Relaxed structures from a DFT study of randomly placed Co atoms on Ru sites in Ru (P63/mmc); 3.1 per 100 lattice sites, begun with parallel moments

They can include metastable forms, forms that only their symmetry keeps from distorting, and reference structures, such as a clean host or a free molecule. Many lattices were held, and may come from another functional. Learned potentials proposed many of the starting structures, and made any amorphous part.

A periodic cell (6 Co and 186 Ru atoms), relaxed in PBEsol with the lattice free:
192
Lattice="5.362 -9.2864 -8.4489 10.723 0.0019 8.4463 -5.3624 -9.2835 8.4455" pbc="T T T"
Ru 5.395 -10.827 -5.279
Ru 4.026 -8.512 -5.273
Ru 6.702 -8.54 -5.268
Ru 2.684 -12.381 -3.175
Ru 5.374 -12.361 -3.173
Ru 4.044 -10.057 -3.168
Ru 9.38 -10.073 -3.183
Co 6.704 -10.044 -3.174
Ru 5.391 -7.769 -3.152
Ru 8.011 -7.772 -3.155
Ru 2.676 -7.737 -3.163
Ru 4.025 -5.432 -3.158
Ru 2.687 -15.477 -1.063
Ru 1.34 -13.154 -1.058
Ru 6.706 -13.152 -1.071
Ru 4.025 -13.136 -1.061
Ru 2.683 -10.828 -1.059
Ru 5.396 -10.801 -1.077
Ru 8.015 -10.797 -1.081
Ru 10.723 -10.834 -1.066
Ru 4.032 -8.501 -1.06
Co 6.697 -8.526 -1.059
Ru 9.361 -8.516 -1.067
Ru 12.054 -8.52 -1.063
Ru 2.673 -6.174 -1.052
Ru 5.373 -6.207 -1.054
Ru 8.032 -6.206 -1.051
Ru 4.016 -3.877 -1.053
Ru 1.333 -8.498 -1.047
Co 1.34 -3.87 -1.049
Ru 6.702 -14.7 1.049
Ru 5.362 -12.371 1.042
Ru 8.042 -12.369 1.039
Ru 10.731 -12.382 1.042
Ru 4.026 -10.055 1.043
Ru 9.379 -10.06 1.04
Ru 12.067 -10.059 1.047
Ru 6.702 -10.033 1.037
Ru 5.369 -7.745 1.044
Ru 8.023 -7.744 1.044
Ru 10.72 -7.736 1.05
Ru 1.331 -5.404 1.041
Ru 0.017 -3.104 1.038
Ru 2.661 -3.116 1.046
Ru 0.003 -17.027 1.059
Ru 2.676 -17.027 1.059
Ru 1.345 -14.704 1.061
Ru 4.02 -14.699 1.052
Ru -0.002 -12.382 1.055
Ru 2.675 -12.369 1.052
Ru 14.747 -10.069 1.056
Ru 1.335 -10.042 1.053
Co 0.007 -7.737 1.053
Ru 2.664 -7.732 1.051
Ru 13.405 -7.744 1.053
Ru 4.022 -5.416 1.053
Ru 6.698 -5.413 1.06
Ru 9.383 -5.414 1.062
Ru 5.363 -3.075 1.075
Ru 1.341 -0.777 1.052
Ru 0.004 -6.21 3.144
Ru 4.022 -17.811 3.172
Ru 0.001 -15.484 3.179
Ru 2.685 -15.493 3.174
Ru 5.361 -15.478 3.168
Ru 8.035 -15.485 3.163
Ru -1.347 -13.155 3.179
Ru 1.337 -13.155 3.169
Ru 4.016 -13.156 3.163
Ru 6.701 -13.153 3.158
Ru 12.065 -13.154 3.162
Ru 9.383 -13.148 3.16
Ru -0.002 -10.832 3.168
Ru 2.683 -10.827 3.161
Ru 5.365 -10.83 3.161
Ru 8.039 -10.827 3.161
Ru 10.725 -10.828 3.16
Ru 13.406 -10.836 3.165
Ru -1.322 -8.499 3.154
Ru 1.323 -8.499 3.152
Ru 4.025 -8.504 3.158
Ru 6.698 -8.505 3.163
Ru 9.38 -8.505 3.156
Ru 12.061 -8.509 3.165
Ru 2.68 -6.175 3.155
Ru 5.355 -6.187 3.163
Ru 8.039 -6.181 3.171
Ru 10.727 -6.184 3.172
Ru 13.401 -6.189 3.178
Ru -1.332 -3.86 3.16
Ru 1.342 -3.866 3.165
Ru 9.365 -3.856 3.188
Ru 4.029 -3.849 3.162
Ru 6.711 -3.842 3.179
Co 5.364 -1.55 3.171
Ru 2.677 -1.544 3.17
Ru 5.365 -17.034 5.275
Ru 8.04 -17.031 5.279
Ru 1.341 -14.705 5.281
Ru 4.014 -14.717 5.28
Ru 6.701 -14.702 5.276
Ru 9.379 -14.704 5.274
Ru 12.066 -14.698 5.274
Ru -2.711 -12.392 5.301
Ru -0.001 -12.379 5.277
Ru 2.674 -12.381 5.284
Ru 5.357 -12.381 5.276
Ru 8.043 -12.377 5.275
Ru 10.725 -12.378 5.277
Ru -1.341 -10.058 5.276
Ru 1.341 -10.053 5.273
Ru 4.019 -10.059 5.273
Ru 6.701 -10.055 5.277
Ru 12.08 -10.052 5.279
Ru 9.383 -10.046 5.28
Ru -2.677 -7.741 5.271
Ru -0.004 -7.737 5.282
Ru 2.681 -7.732 5.269
Ru 5.369 -7.724 5.278
Ru 8.046 -7.735 5.28
Ru 10.722 -7.726 5.279
Ru -1.327 -5.403 5.269
Ru 1.337 -5.419 5.271
Ru 4.015 -5.4 5.268
Ru 6.708 -5.397 5.272
Ru 9.378 -5.402 5.284
Ru 12.061 -5.392 5.298
Ru 2.684 -3.077 5.274
Ru 5.38 -3.074 5.262
Co 8.039 -3.091 5.278
Ru 10.725 -3.107 5.295
Ru 6.676 -0.798 5.262
Ru 9.387 -17.808 7.39
Ru 5.36 -15.478 7.387
Ru 8.04 -15.473 7.389
Ru 10.722 -15.48 7.389
Ru 1.322 -13.152 7.397
Ru 4.012 -13.167 7.391
Ru 6.702 -13.151 7.393
Ru 9.383 -13.152 7.387
Ru -2.685 -10.846 7.397
Ru -0.003 -10.831 7.394
Ru 2.675 -10.829 7.394
Ru 5.357 -10.832 7.395
Ru 8.042 -10.828 7.391
Ru 10.728 -10.824 7.388
Ru -4.02 -8.51 7.393
Ru -1.349 -8.529 7.399
Ru 1.34 -8.517 7.395
Ru 4.025 -8.506 7.39
Ru 6.707 -8.509 7.39
Ru 9.409 -8.484 7.404
Ru 0.001 -6.186 7.392
Ru 2.677 -6.185 7.384
Ru 5.359 -6.18 7.383
Ru 8.041 -6.186 7.388
Ru 10.735 -6.193 7.401
Ru 4.02 -3.852 7.38
Ru 6.729 -3.855 7.367
Ru 9.383 -3.855 7.377
Ru 8.034 -1.565 7.373
Ru 10.73 -1.563 7.388
Ru 6.701 -14.7 9.502
Ru 9.384 -14.701 9.509
Ru 2.677 -12.38 9.506
Ru 5.353 -12.383 9.505
Ru 8.047 -12.367 9.503
Ru -1.323 -10.075 9.526
Ru 1.324 -10.07 9.52
Ru 4.016 -10.058 9.507
Ru 6.696 -10.061 9.511
Ru 9.39 -10.039 9.499
Ru -0.006 -7.742 9.504
Ru 2.68 -7.737 9.502
Ru 5.375 -7.734 9.501
Ru 8.061 -7.735 9.501
Ru 4.017 -5.412 9.495
Ru 6.7 -5.408 9.493
Ru 9.394 -5.422 9.493
Ru 8.05 -3.103 9.493
Ru 6.701 -13.149 11.618
Ru 2.66 -10.85 11.63
Ru 5.343 -10.838 11.621
Ru 8.043 -10.833 11.618
Ru 1.332 -8.527 11.615
Ru 4.022 -8.509 11.614
Ru 6.701 -8.511 11.613
Ru 5.362 -6.192 11.613
Ru 8.047 -6.184 11.605
Ru 4.008 -10.072 13.726
Ru 6.699 -10.06 13.728
Ru 5.356 -7.747 13.723

A periodic cell (6 Co and 186 Ru atoms), relaxed in PBEsol with the lattice free:
192
Lattice="-8.0299 9.278 -4.2273 -2.6808 4.6332 12.6774 10.7243 9.2896 -0.0083" pbc="T T T"
Ru -6.696 8.506 -3.17
Ru -5.352 10.824 -3.166
Ru -2.679 10.843 -3.176
Ru -4.02 13.169 -3.176
Ru -1.326 13.152 -3.171
Ru -0.003 15.483 -3.169
Ru 2.693 15.472 -3.168
Ru 1.34 17.787 -3.175
Ru -1.336 5.413 -1.051
Ru -5.357 7.731 -1.052
Ru -2.662 7.733 -1.056
Ru 0.029 7.737 -1.057
Co 2.696 7.736 -1.058
Ru -6.694 10.049 -1.055
Ru 1.362 10.037 -1.061
Ru 4.018 10.018 -1.068
Ru -4.006 10.051 -1.054
Ru -1.332 10.057 -1.06
Ru 6.701 10.061 -1.062
Ru -5.346 12.375 -1.061
Ru -2.669 12.377 -1.062
Ru 0.02 12.363 -1.058
Ru 2.692 12.385 -1.058
Ru 5.358 12.362 -1.06
Ru 8.042 12.381 -1.059
Ru -1.332 14.698 -1.066
Ru 1.348 14.696 -1.061
Ru 4.036 14.696 -1.054
Ru -0.016 17.04 -1.052
Ru 2.692 17.019 -1.059
Ru -4.015 5.409 -1.045
Ru 1.377 5.451 -1.046
Ru 5.341 6.195 1.048
Ru 1.375 8.478 1.04
Ru 3.996 8.481 1.041
Ru 6.694 8.512 1.045
Ru 0.019 10.812 1.048
Ru 2.692 10.829 1.046
Ru -6.695 13.146 1.045
Ru -1.326 13.141 1.049
Ru -4.002 13.16 1.046
Ru -2.663 15.476 1.043
Ru 0.002 15.486 1.044
Co -1.326 17.784 1.048
Ru 0.003 1.558 1.057
Ru -1.343 3.866 1.059
Ru 1.348 3.884 1.054
Ru -2.665 6.183 1.059
Ru 0.022 6.188 1.051
Co 2.685 6.21 1.057
Ru -6.686 8.492 1.067
Ru -4.026 8.492 1.066
Ru -1.337 8.506 1.054
Ru -8.032 10.82 1.055
Ru -5.353 10.821 1.054
Ru -2.672 10.826 1.056
Ru 5.358 10.832 1.058
Ru 8.035 10.837 1.056
Ru 4.047 13.138 1.062
Ru 6.681 13.14 1.062
Ru 1.345 13.158 1.05
Ru 2.691 15.466 1.052
Ru 5.365 15.493 1.063
Ru 1.337 17.788 1.052
Ru -2.652 17.023 3.145
Ru -0.012 3.093 3.167
Ru -4.032 5.41 3.168
Ru -1.334 5.407 3.167
Ru 1.358 5.425 3.155
Ru 4.005 5.432 3.151
Co -5.354 7.734 3.168
Ru -2.694 7.72 3.168
Ru 0.001 7.734 3.161
Ru 2.691 7.723 3.154
Ru 5.375 7.748 3.167
Ru -6.686 10.033 3.168
Ru -4.017 10.035 3.168
Ru 1.348 10.046 3.155
Ru 6.693 10.05 3.167
Ru -1.328 10.055 3.166
Ru 4.032 10.064 3.159
Ru 9.385 10.061 3.164
Ru -8.024 12.357 3.168
Ru -5.345 12.373 3.16
Ru -2.677 12.365 3.165
Ru 0.026 12.366 3.164
Ru 2.709 12.386 3.157
Co 5.366 12.37 3.162
Ru 8.017 12.39 3.16
Ru -4.008 14.693 3.165
Ru -1.324 14.696 3.163
Ru 1.35 14.695 3.162
Ru 4.048 14.693 3.169
Ru 0.006 17.02 3.151
Ru 2.716 17.003 3.164
Ru 1.35 19.338 3.156
Ru -1.345 3.851 5.281
Ru -2.676 6.179 5.276
Ru 0.008 6.184 5.273
Ru 2.683 6.19 5.276
Ru -4.031 8.491 5.271
Ru -1.337 8.506 5.275
Ru 1.359 8.508 5.276
Ru 4.037 8.509 5.27
Ru -8.034 10.817 5.276
Ru -5.352 10.821 5.279
Ru -2.671 10.822 5.285
Ru 0.011 10.828 5.283
Ru 2.687 10.834 5.273
Ru 5.371 10.832 5.262
Ru 8.032 10.82 5.27
Ru -9.371 13.137 5.276
Ru -6.692 13.143 5.279
Ru -4.008 13.145 5.282
Ru -1.326 13.142 5.276
Ru 1.351 13.15 5.273
Ru 4.049 13.124 5.265
Ru 6.681 13.142 5.261
Ru -5.35 15.471 5.277
Ru -2.669 15.466 5.275
Ru 0.014 15.468 5.281
Ru 2.684 15.465 5.274
Ru 5.368 15.488 5.262
Ru -4.012 17.797 5.269
Ru -1.327 17.788 5.27
Ru 1.35 17.784 5.267
Ru 4.048 17.778 5.26
Ru 0.001 20.107 5.265
Ru -1.338 5.411 7.388
Ru 1.342 5.412 7.393
Ru -5.356 7.726 7.391
Ru -2.673 7.734 7.392
Ru 0.008 7.735 7.393
Ru 2.687 7.737 7.389
Ru -6.696 10.039 7.391
Ru -4.011 10.047 7.395
Ru 6.703 10.035 7.366
Ru -1.325 10.058 7.398
Ru 1.344 10.056 7.395
Ru 4.028 10.058 7.385
Ru -8.032 12.366 7.395
Ru -5.347 12.369 7.394
Ru -2.665 12.374 7.404
Ru 0.031 12.384 7.403
Ru 2.671 12.385 7.397
Ru 5.365 12.372 7.383
Ru 8.036 12.38 7.382
Ru -6.691 14.693 7.394
Ru -4.01 14.695 7.393
Ru -1.33 14.69 7.394
Ru 1.349 14.674 7.394
Ru 4.032 14.689 7.377
Ru 6.703 14.696 7.377
Ru -5.354 17.031 7.39
Ru -2.671 17.015 7.386
Ru 0.012 17.014 7.39
Ru 2.69 17.015 7.385
Ru -1.335 19.334 7.394
Ru 1.348 19.337 7.378
Ru 0.007 21.658 7.385
Ru -2.682 6.185 9.503
Ru -0.001 6.187 9.507
Ru -4.019 8.503 9.51
Ru -1.328 8.522 9.513
Ru 1.342 8.514 9.513
Ru -8.038 10.816 9.511
Ru -5.352 10.82 9.509
Ru -2.673 10.822 9.513
Ru 2.672 10.844 9.501
Ru 5.363 10.827 9.495
Ru 0.016 10.869 9.52
Ru -6.69 13.14 9.507
Ru -3.999 13.142 9.51
Ru -1.291 13.136 9.518
Co 1.333 13.139 9.502
Ru 4.003 13.149 9.504
Ru 6.687 13.153 9.499
Ru 0.021 15.45 9.512
Ru 2.678 15.448 9.494
Ru -2.672 15.464 9.503
Ru 5.365 15.47 9.499
Ru -1.329 17.773 9.503
Ru 1.348 17.786 9.5
Ru 4.021 17.776 9.503
Ru -1.34 5.412 11.617
Ru -2.672 7.745 11.621
Ru 0.002 7.732 11.621
Ru 1.312 10.085 11.628
Ru 4.022 10.056 11.616
Ru 2.641 12.383 11.605
Ru 5.344 12.374 11.608
Ru 6.7 14.7 11.624

A periodic cell (6 Co and 186 Ru atoms), relaxed in PBEsol with the lattice free:
192
Lattice="1.3347 -2.3161 12.6717 -12.0702 -6.9687 0.0025 6.696 -11.5961 -4.2291" pbc="T T T"
Ru -5.378 -17.027 -3.166
Ru -2.697 -17.021 -3.175
Ru -4.038 -14.705 -3.172
Ru -1.343 -14.703 -3.166
Ru 1.337 -14.706 -3.167
Ru -0.002 -12.374 -3.164
Ru 5.336 -12.378 -3.16
Ru 4.017 -10.06 -3.171
Ru 2.688 -12.384 -3.149
Ru -4.036 -17.793 -1.057
Ru -5.375 -15.482 -1.052
Ru -2.687 -15.474 -1.059
Ru -6.707 -13.153 -1.055
Ru -4.027 -13.151 -1.059
Ru -1.336 -13.15 -1.056
Co 4.016 -13.142 -1.055
Ru -8.051 -10.83 -1.056
Ru -2.684 -10.828 -1.05
Ru 0.001 -10.828 -1.052
Ru 1.343 -8.518 -1.055
Ru -0.005 -6.185 -1.055
Ru 2.681 -6.188 -1.058
Ru 1.339 -3.869 -1.054
Ru 0.019 -15.464 -1.043
Ru 1.35 -13.169 -1.043
Ru -5.362 -10.83 -1.047
Ru 2.703 -10.832 -1.047
Ru 5.329 -10.83 -1.042
Ru -6.696 -8.509 -1.044
Ru -4.004 -8.498 -1.04
Ru -1.362 -8.502 -1.047
Ru 4.014 -8.529 -1.048
Ru -2.684 -6.212 -1.041
Ru -0.007 -12.376 1.049
Ru 2.689 -12.379 1.037
Ru 5.327 -12.367 1.044
Ru -5.39 -17.023 1.055
Ru -2.713 -17.014 1.06
Ru -6.724 -14.712 1.058
Ru -4.025 -14.697 1.054
Ru -1.334 -14.693 1.055
Co 1.341 -14.677 1.051
Ru -8.054 -12.379 1.055
Ru -5.368 -12.379 1.056
Ru -2.687 -12.377 1.054
Ru -9.393 -10.061 1.057
Ru -6.711 -10.061 1.061
Ru -1.338 -10.051 1.059
Ru 1.346 -10.058 1.05
Co 4.006 -10.069 1.052
Ru -4.018 -10.017 1.07
Ru -10.729 -7.742 1.059
Ru -8.037 -7.739 1.062
Ru -5.323 -7.745 1.078
Co -2.701 -7.745 1.057
Ru -0.024 -7.734 1.053
Ru 2.668 -7.745 1.053
Ru -6.711 -5.415 1.066
Ru -4.012 -5.427 1.064
Ru -1.357 -5.436 1.058
Ru 1.343 -5.423 1.054
Ru -2.688 -3.075 1.075
Ru -0.015 -3.105 1.058
Ru 0.012 -15.451 3.149
Ru 2.653 -15.451 3.141
Ru 1.334 -13.156 3.146
Ru 2.688 -10.814 3.145
Ru 5.335 -10.814 3.15
Ru 4.009 -8.526 3.145
Ru -4.038 -17.811 3.177
Ru -1.357 -17.779 3.163
Ru -5.369 -15.468 3.163
Ru -2.694 -15.467 3.167
Ru -6.707 -13.14 3.165
Ru -4.029 -13.147 3.166
Ru -1.354 -13.139 3.165
Ru 4.012 -13.142 3.159
Ru 6.707 -13.125 3.167
Ru -8.056 -10.828 3.172
Ru -5.361 -10.814 3.166
Ru -2.695 -10.81 3.163
Ru -0.002 -10.825 3.158
Ru -9.385 -8.51 3.169
Ru -6.687 -8.508 3.17
Co -4.013 -8.5 3.167
Ru -1.391 -8.493 3.15
Ru 1.32 -8.507 3.16
Ru -8.052 -6.185 3.177
Ru -5.354 -6.191 3.168
Ru -2.695 -6.225 3.153
Ru -0.01 -6.173 3.164
Ru 2.676 -6.182 3.165
Ru -1.363 -3.865 3.168
Ru 1.33 -3.864 3.173
Ru -4.031 -3.842 3.181
Ru -0.019 -1.546 3.163
Co -4.041 -19.336 5.277
Ru -5.375 -17.035 5.27
Ru -2.707 -17.03 5.278
Ru -0.013 -17.007 5.268
Ru -6.717 -14.707 5.272
Ru -4.036 -14.697 5.278
Ru -1.356 -14.705 5.273
Ru 1.331 -14.689 5.27
Ru 4.004 -14.692 5.267
Ru -8.059 -12.376 5.28
Ru -5.372 -12.376 5.278
Ru -2.694 -12.372 5.272
Ru -0.008 -12.371 5.269
Ru 2.677 -12.369 5.267
Ru 5.367 -12.367 5.275
Ru -9.396 -10.053 5.287
Ru -6.716 -10.055 5.278
Ru -1.348 -10.051 5.27
Ru 1.332 -10.058 5.267
Ru 4.011 -10.05 5.268
Ru -4.031 -10.03 5.266
Ru -10.735 -7.741 5.281
Ru -8.051 -7.73 5.282
Ru -5.352 -7.742 5.269
Ru -2.719 -7.734 5.265
Ru -0.02 -7.728 5.265
Ru 2.669 -7.731 5.269
Ru -6.702 -5.403 5.281
Ru -4.033 -5.401 5.272
Ru -1.359 -5.414 5.269
Ru 1.331 -5.41 5.279
Ru -2.707 -3.072 5.266
Ru -0.033 -3.078 5.277
Ru -4.04 -17.811 7.381
Ru -1.351 -17.785 7.386
Ru -5.374 -15.472 7.385
Ru -2.694 -15.467 7.389
Ru -0.008 -15.466 7.395
Ru 2.673 -15.464 7.395
Ru -6.715 -13.148 7.39
Ru -4.032 -13.145 7.39
Ru -1.351 -13.148 7.387
Ru 1.335 -13.142 7.392
Ru 4.012 -13.148 7.382
Ru 6.71 -13.134 7.38
Ru -8.053 -10.825 7.393
Ru -5.366 -10.824 7.388
Ru -2.693 -10.823 7.384
Ru -0.008 -10.824 7.382
Ru 2.674 -10.824 7.394
Ru 5.352 -10.824 7.387
Ru -9.409 -8.498 7.405
Ru -6.709 -8.505 7.391
Ru -4.034 -8.504 7.398
Ru -1.355 -8.499 7.385
Ru 1.329 -8.503 7.386
Ru 4.012 -8.503 7.388
Ru -5.368 -6.187 7.381
Ru -2.684 -6.185 7.387
Ru -0.008 -6.183 7.383
Ru 2.673 -6.182 7.388
Ru -1.353 -3.863 7.386
Ru 1.326 -3.855 7.388
Ru -5.379 -17.021 9.504
Ru -6.717 -14.7 9.504
Ru -4.037 -14.697 9.503
Ru -1.349 -14.697 9.508
Ru -8.065 -12.366 9.503
Ru -5.374 -12.372 9.509
Ru -2.694 -12.368 9.505
Ru -0.01 -12.37 9.509
Ru 2.671 -12.378 9.511
Ru -6.712 -10.057 9.504
Ru -4.028 -10.056 9.511
Ru -1.351 -10.052 9.498
Ru 1.329 -10.057 9.507
Ru 4.014 -10.051 9.501
Ru -9.406 -10.044 9.509
Ru -8.069 -7.737 9.505
Ru -5.382 -7.733 9.507
Ru -2.689 -7.733 9.511
Ru -0.018 -7.731 9.507
Ru 2.671 -7.731 9.504
Ru -4.028 -5.41 9.502
Ru -1.345 -5.402 9.502
Ru 1.33 -5.412 9.507
Ru -0.002 -3.075 9.498
Ru -8.047 -10.825 11.617
Ru -9.413 -8.501 11.609
Ru -6.709 -8.51 11.619
Ru -4.032 -8.506 11.628
Ru -5.366 -6.188 11.615
Ru -2.68 -6.182 11.623
Ru -0.014 -6.185 11.625
Ru -1.348 -3.861 11.624
Ru 1.331 -3.862 11.62
